crystal & system & method & remark & S 2p3/2 binding energy (referenced to the Fermi level, calibrated to one measured line) [eV] \\
\hline
clean TiN(100) surface & S atom (in SH; bonded to H, and to 2 Ti of the surface) of the adsorbed product of the step H2S → SH* + H* (H2S dissociates at a bond to H), surface concentration Γ = 0.86 nm⁻² & RPBE ΔSCF on r2SCAN+rVV10 geometries & its lab check passed, but had no case like this; the product may have lower forms & 161.81 \\